Simulation summary

With CAM-B3LYP, we obtain for Y$_{2}$H$_{2}$BrI$_{3}$ (space group P$\bar{3}$m1, no. 164) (5% unlike-species pairs, P$\bar{3}$m1 ordering) a theoretical band gap E$_{g}$ of 6.8 eV.

With HSE06+BSE, we obtain for C6H4ClN3 (space group P-1) (at 0.5 GPa) an exciton binding energy (lowest direct state) of 1.283 eV and an energy of the first bright exciton of 2.653 eV.

Calculations on C3H5N3O8 (space group Cmc21) with r²SCAN+D4 (remark: doubtful) yield a directionally averaged hole effective mass (harmonic mean) of 6.253 m_e.

With PET-MAD-S 1.6 (machine-learned potential), we obtain for CuAl$_{2}$S$_{3}$I (space group Cm, no. 8) a volume of 22 Å^3/atom.

With PBEsol, we obtain for Cu5SnSi (space group P4/mmm) (-2% uniaxial strain along [110]) a volume of 14 Å^3/atom.

Calculations on SrSnCuSe$_{3}$ (space group P2$_{1}$/m, no. 11) with PET-OMat-S (machine-learned potential) yield a minimum optical phonon frequency ω$_{min}$ at the Γ point (imaginary modes negative) of 35.01 cm-1.

Calculations on C$_{18}$H$_{16}$S$_{2}$ (space group P2$_{1}$/c, no. 14) (at p = 1.5 GPa) with r²SCAN+rVV10 yield an electron effective mass of 2.41 m_e.

Calculations on Sc$_{2}$Zr$_{6}$SO (space group Fm$\bar{3}$m, no. 225) with TM yield a density of states within about 0.2 eV of the Fermi energy of 0.575 states/eV per atom.

With PET-OMat-S (machine-learned potential), we obtain for VCd12 (space group Im-3) a B$_{0}$ of 45 GPa.

With LDA, we obtain for indium monobismuthide (InBi) (space group P4/nmm, no. 129) (+2.4% (110) biaxial strain, out-of-plane dimension fixed) an average of the two in-plane principal stresses (tension taken as positive) of 1.982 GPa.

With r2SCAN, we obtain for Zr$_{5}$Se$_{4}$ (space group I4/m, no. 87) (uniaxially strained by -1% along [110]) a density of states within about 0.2 eV of the Fermi energy of 0.609 states/eV per atom, a total energy per atom referenced to zero strain of 0.569 meV per atom and a longitudinal stress in uniaxial tension (+) or compression (−) of -0.784 GPa.

With r2SCAN, we obtain for TiVMoGa$_{4}$ (space group I$\bar{4}$m2, no. 119) a density of states within about 0.2 eV of the Fermi energy of 0.601 states/eV per atom.

With HSE06, we obtain for In$_{2}$AlP$_{3}$ (space group C2/m, no. 12) (+1.5% (001) biaxial strain) a theoretical band gap E$_{g}$ of 0.0 eV.

Calculations on Mg$_{4}$IrCu$_{3}$ (space group P4/mmm, no. 123) with SevenNet-0 (machine-learned potential) yield a B$_{0}$ of 87 GPa.

With MS0, we obtain for Mg$_{2}$AsBiO$_{6}$ (space group R3, no. 146) a formation enthalpy of -1.9 eV per atom.

With r2SCAN, we obtain for ZnSn$_{2}$Se$_{3}$ (space group Immm, no. 71) a density of 6.088 g/cc, a mean nearest-neighbor separation of 2.771 angstrom, an a of 4.011 angstrom, a b lattice parameter of 5.940 angstrom, a lattice parameter c of 12.36 angstrom and an average of the 6 shortest interatomic distances from the Zn site of 2.770 angstrom.

With PBEsol, we obtain for SrYMg$_{4}$Ir$_{2}$ (space group Amm2, no. 38) a theoretical band gap E$_{g}$ of 0.0 eV.

Calculations on In$_{3}$GaAl$_{2}$As$_{5}$P (space group Cm, no. 8) with PBEsol yield an electron effective mass of 0.04 m_e.

With PBEsol, we obtain for ordered Cd$_{0.25}$Hg$_{0.75}$Se$_{0.5}$Te$_{0.5}$ (space group R3m, no. 160) (at p = 2 GPa) a volume of 30 Å^3/atom.

With PBEsol, we obtain for Mg$_{2}$GeTe$_{4}$ (space group I$\bar{4}$2m, no. 121) (at the lattice parameters of Mg$_{2}$SiTe$_{4}$) a Voigt–Reuss–Hill shear modulus of 7.47 GPa, an aggregate Young's modulus Y (VRH) of 20.23 GPa, a second-order elastic constant C$_{11}$ of 38.30 GPa, a second-order elastic constant C$_{12}$ of 13.67 GPa and a second-order elastic constant C$_{13}$ of 21.38 GPa.

With r2SCAN, we obtain for Zn$_{4}$O$_{3}$S (space group I$\bar{4}$2m, no. 121) (uniaxially strained by -1.6% along [110]) a directionally averaged hole effective mass (harmonic mean) of 0.511 m_e, a total energy per atom referenced to zero strain of 1.143 meV per atom and a longitudinal stress in uniaxial tension (+) or compression (−) of -1.677 GPa.

Calculations on Pt$_{6}$AgAu (space group P4/mmm, no. 123) (+3% (001) biaxial strain) with PBEsol yield a volume of 16 Å^3/atom.

Calculations on RbBaCl$_{3}$ (space group R$\bar{3}$, no. 148) with PBEsol yield a formation enthalpy of -2.3 eV per atom.

With LDA, we obtain for Ta$_{3}$VC$_{4}$ (space group Pm$\bar{3}$m, no. 221) (uniaxially strained by +1.6% along [001]) a density of states within about 0.2 eV of the Fermi energy of 0.457 states/eV per atom.

Calculations on CoNi (space group Pm$\bar{3}$m, no. 221) with r2SCAN yield a volume of 11 Å^3/atom.

With PBEsol, we obtain for LiIr$_{2}$AgO$_{6}$ (space group R3, no. 146) (uniaxially strained by +2% along [11$\bar{2}$0]) an a of 5.291 angstrom, a lattice parameter c of 12.94 angstrom, a density of 9.334 g/cc, a mean nearest-neighbor separation of 1.985 angstrom, a shortest O nearest-neighbour distance of 1.962 angstrom and a longest O bond length in the first coordination shell of 2.112 angstrom.

With MACE-MPA-0 (machine-learned potential), we obtain for Ba$_{2}$Bi$_{2}$Se$_{7}$ (space group Imma, no. 74) a Voigt–Reuss–Hill shear modulus of 9.69 GPa, an aggregate Young's modulus Y (VRH) of 26.91 GPa, a VRH Poisson's ratio of 0.388, a longitudinal sound velocity v$_{l}$ (polycrystalline) of 3.063 km/s, a speed of sound (shear waves, polycrystal) of 1.309 km/s and a Debye temperature from elastic wave velocities of 137.0 K.

With BEEF-vdW, we obtain for Rb$_{2}$NaBi (space group P6$_{3}$/mmc, no. 194) (at the lattice parameters of K$_{2}$NaBi) a Voigt–Reuss–Hill shear modulus of 8.48 GPa, an aggregate Young's modulus Y (VRH) of 21.57 GPa, a second-order elastic constant C$_{11}$ of 28.51 GPa, a second-order elastic constant C$_{12}$ of 10.75 GPa, a second-order elastic constant C$_{13}$ of 8.26 GPa and a second-order elastic constant C$_{33}$ of 30.17 GPa.

Calculations on lithium selenogallate (LiGaSe$_{2}$) (space group Ibam, no. 72) with r²SCAN+D3(BJ) yield a formation enthalpy of -1.0 eV per atom.

With MACE-MPA-0 (machine-learned potential), we obtain for ordered NaNbSe$_{1.5}$Te$_{0.5}$ (space group P3m1, no. 156) a volume of 22 Å^3/atom.

Calculations on ordered Hg$_{0.5}$Zn$_{0.5}$S$_{0.25}$Te$_{0.75}$ (space group R3m, no. 160) with B1WC yield a theoretical band gap E$_{g}$ of 0.4 eV.

Calculations on FeCo$_{2}$Pt (space group P4/mmm, no. 123) with PBEsol (remark: without LO-TO splitting) yield a maximum zone-center phonon frequency (no LO-TO splitting) of 246 cm-1.